1. transition state for the gas-phase ligand-exchange reaction Co(CH$_{2}$CHCH$_{2}$)(CO)$_{3}$ + SiCl$_{4}$ → CoCl(CO)$_{3}$ + SiCl$_{3}$CH$_{2}$CHCH$_{2}$, step 2 of 2 on the singlet surface: ωB97X-V Si-C bond distance (bond that forms during the reaction) 2.01 Å, Mayer bond order (MBO) of the Si–C bond created during the reaction 0.79
2. H-terminated AlN(000-1) apart from the reaction site, reaction C2H5* → C2H5(g) (desorption of a radical) at a surface N atom, H adatoms at 0.75 per surface atom, one of them on an adjacent N, 1.00 nm² cell: RPBE//r2SCAN+rVV10 (remark: not checked against measurements) calculated desorption energy 2.85 eV
3. HfZrO$_{4}$ (Pc), C substitutional on O, on the O sublattice with 2 Hf and 2 Zr neighbours, average bond length 2.19 Å, total magnetization 1 μB for q = +3 and 0 μB for q = +2: HISS (remark: it has rearranged away from the named sites; the host also self-traps holes; such values missed their lab check) emission FWHM at 0 K for hole capture in charge state +2 0.54 eV
4. gas-phase dissociative electron attachment e⁻ + Te(NHMe)(NEtMe) → Te(NEtMe) + NHMe⁻: PBE0-D3(BJ)//ωB97X-D3(BJ) (remark: not checked against measurements) thermochemical threshold at 0 K 1.61 eV
5. reaction Ru(cymene)(tmm)* → Ru(tmm)* + cymene* on Ru(0001) precovered with 7.5 O per nm², 1.59 nm² cell, cymene: p-cymene, tmm: trimethylenemethane: harmonic transition-state theory on optB88-vdW//rev-vdW-DF2 (remark: the same calculation in rev-vdW-DF2 missed its lab check on clean surfaces' barriers; the path may rise further; only an estimate, as no saddle converged; may be too fast, as any rise to the separated fragments isn't counted) log10 of the forward rate coefficient in s⁻¹ at 200 °C -3.8, log10 of the forward rate coefficient in s⁻¹ at 300 °C -0.9, log10 of the forward rate coefficient in s⁻¹ at 400 °C 1.0
6. one Si atom on free-standing graphene with a six-atom hole (one ring) whose 6 rim atoms are replaced by O: r2SCAN+rVV10 (remark: bonds of the sheet break open; assumes that the spin changes freely) zero-point-energy correction to the through-sheet barrier measured from the adsorption minimum -0.03 eV
7. H-terminated Si(110) with an additional 9.6 H per nm², recoil ejection of H from the surface, H knocked outward at 0° to the surface normal, no atom higher, 1 H-Si bond to the substrate, 1.25 nm² supercell at 0 K: r2SCAN molecular dynamics (remark: this method missed its lab check on differences between elements' cohesive energies; from the kinematics of one elastic head-on hit from behind, so not a sputtering threshold) lowest helium-ion bombardment energy capable of producing the threshold recoil 5.96 eV, lowest neon-ion bombardment energy capable of producing the threshold recoil 21.1 eV, lowest argon-ion bombardment energy capable of producing the threshold recoil 39.9 eV, lowest krypton-ion bombardment energy capable of producing the threshold recoil 81.5 eV, lowest xenon-ion bombardment energy capable of producing the threshold recoil 127 eV, electron energy at which the maximum energy transfer T$_{max}$ equals the threshold recoil energy 1.76 keV
8. excess chlorine atom in a-Ru$_{70}$Ta$_{30}$, no ZPVE, mean of per-cell values: r2SCAN (remark: not checked against measurements; an unconverged hop may be higher; for H in metallic glasses such barriers are mostly above the measured ones; a learned potential made the glass) E$_{a}$ for permeation from Cl$_{2}$(g) per atom 2.92 eV
9. hexagonal La$_{2}$O$_{3}$ (P-3m1), complex of a N substitutional on O and a Hf substitutional on La, charge +1, spin 1/2, on the O site with 6 La at a mean 2.73 Å, about C1 symmetry, nucleus: Hf with 5 O at 2.04 to 2.19 Å and 1 N at 2.32 Å, part of the defect, 2.32 Å from the atom with the most spin: r2SCAN on HSE06 geometries (remark: this charge is never the stable one) site spin magnetisation (Voronoi-cell integration) -0.013 electrons
10. excess sulfur atom in a-Ti$_{42}$Si$_{8}$N$_{50}$, averaged over cells, most stable site half occupied in equilibrium with ideal triplet S$_{2}$ gas: PBEsol on rescaled r2SCAN geometries (remark: not checked against measurements; the glass itself settled at a site, which makes this unsure; a most stable site has a host atom moved to another place, and a lower one may have been missed; a cell of the glass isn't fully settled; a site's energy may be too low, if the glass itself settled; a learned potential made the glass) lg(p$_{gas}$/bar) at 25 °C -92.0, lg(p$_{gas}$/bar) at 100 °C -71.5, lg(p$_{gas}$/bar) at 400 °C -35.4
11. intermediate in the aqueous cleavage of the Si-C bond of Si(OH)3-CH2F (a cluster model of a low-k film, as made or after a plasma) by HF2⁻, 3 further explicit waters, etchant at 1 mol/L, associative path; at this point: adduct: B3LYP-D4/C-PCM internuclear distance of the scissile Si–C bond to the leaving group 1.907 Å, Si–F bond distance (new bond) 1.773 Å, new bond–leaving group bond angle 85 degrees
12. fluorinated (111)-oriented bixbyite In$_{2}$O$_{3}$ surface with 3.4 μ-F per nm², surface In atom (bonded to 5 O, and to O of the adsorbate; 1.5 Å below the adsorbate-free surface's top heavy atom) beside reacted acetylacetone (enol) (split into C5H7O2 (on In) and H (on O)), surface coverage 0.56 nm⁻²: r2SCAN ΔSCF on r2SCAN+rVV10 geometries (remark: its lab check passed, but had no case like this; other products may be lower) In 3d5/2 binding energy shift relative to the substrate peak 0.61 eV, In 3d5/2 initial-state shift vs. the substrate line 0.52 eV, final-state contribution to the In 3d5/2 core-level shift relative to the substrate peak 0.09 eV